{"formula": "Ni2TiHfSi8", "sg": "P1", "case": "neutral vacant Si site (site 7 of 8), cell size N_atoms = 36", "xc": "r2SCAN", "density of electronic states g(E) within roughly 0.4 eV on either side of the Fermi level [states/eV per atom]": 0.388}
{"formula": "HgZn2Mg3Sr3Ba3N3", "sg": "Pmmm", "xc": "BEEF-vdW", "ΔH_f [eV per atom]": -0.4}
{"formula": "HfZrSn2O8", "sg": "Pm", "case": "neutral O vacancy (next to 2 Sn and 1 Zr), 24-atom cell", "xc": "r2SCAN", "average outward displacement of the defect's nearest neighbors [Å]": -0.047, "max. displacement of host atoms [Å]": 0.280}
{"formula": "Ti2ZrHfN4", "sg": "P4mm", "case": "Pb substitutional on Ti (site 2 of 2), 1 out of 8", "xc": "r2SCAN", "density of electronic states g(E) within roughly 0.4 eV on either side of the Fermi level [states/eV per atom]": 0.346}